Computed values

formula	case	method	remark	free energy of adduct intermediate IM3 with respect to the isolated reactants at 25 °C [kJ mol⁻¹]	G_rel of the 4th TS (H transfer, 25 °C, zero at separated reactants) [kJ mol⁻¹]	ΔG_IM4 relative to the sum of the isolated reactants (adduct, T = 25 °C) [kJ mol⁻¹]	Gibbs free energy of the fifth intermediate (adduct) relative to the separated reactants at 25 °C [kJ mol⁻¹]	free-energy change for forming the sixth intermediate (adduct) from the separated reactants at 25 °C [kJ mol⁻¹]	relative free energy of TS7 with respect to the isolated reactants (Si-O bond scission, at 25 °C) [kJ mol⁻¹]
hydrolytic ring opening of the silicon nitride model cluster SiF2NH(SiH2NH)3 at the Si–N bond of SiF2-NH with H3PO4 assistance in aqueous solution	3 extra explicit H2O, [etchant] = 1 M, associative pathway	LC-ωPBE-D3(BJ)/SMD//B3LYP-D4	this method missed its lab check	-2.1	15.9	-25.5	-47.5	3.3	31.5